Calculated properties

[PBE+D3(BJ)] Sn2S2TeSe [P3m1]: density of states within about 0.4 eV of the Fermi energy = 0.262 states/eV per atom